Task: estimate the r2SCAN+rVV10 result for Pca2₁ Hf0.5Zr0.5O2 with 6.25% Ti on the cation sites ((001) film at +3% biaxial strain, one quasi-random Hf15Zr15Ti2O64 cell).
Answer: average dynamical charge of Ti, Born (transverse) 5.27 e, average dynamical charge of Hf, Born (transverse) 5.29 e, average dynamical charge of Zr, Born (transverse) 5.35 e and average dynamical charge of O, Born (transverse) -2.66 e

Task: estimate the r2SCAN+rVV10 result for Ti-doped tetragonal ZrO2 (P42/nmc) with 12.5% of the cation sites substituted (clamped to the polar phase's (001) plane at -2% biaxial strain, in its own lowest orientation, one quasi-random Zr28Ti4O64 cell).
Answer: average dynamical charge of Ti, Born (transverse) 5.37 e, average dynamical charge of Zr, Born (transverse) 5.49 e and average dynamical charge of O, Born (transverse) -2.74 e